- rhombohedral NZr₃ in R3̄c, #167: r2SCAN meta-GGA average volume per atom 18.2 Å³ per atom